Simulation summary

Crystal; Space group; System; Method; Result
Cr2UO6; P-31m, no. 162; (11-20)-oriented surface; r²SCAN; surface energy 1.50 J/m2
FeSn2Ge; Cmcm, no. 63; -; r²SCAN; magnetic moment 0.00 μB/atom
Zr6MnRu3Ga2O2; R-3m, no. 166; -; GGA-PBEsol; volume 15.1 Å³/atom
Ni3BBrO8; R-3m, no. 166; -; r2SCAN+U; magnetic moment 0.00 μB/atom
Cu5AlO3S; P1, no. 1; -; r2SCAN+rVV10; "density 6.18 g/cm³; energy above competing phases 85 meV/atom; cohesive energy 4.70 eV/atom; states at Fermi level 0.11 per eV per atom"
KSrNbVO6; Fddd, no. 70; double counting: following, bands: pbesol, kelvin: 600; PBEsol+DMFT at 600 K; magnetic ions' share of the states at the poorer edge of the gap by DMFT, taken as 0 if there is no gap or a wide band sets it 0.00 %
LaThCo4B4; Cmmm; -; r²SCAN; bulk modulus 162 GPa
Zr3V2CrAs3; I4/mmm; (001) surface; GGA-PBEsol; surface energy 1.55 J/m2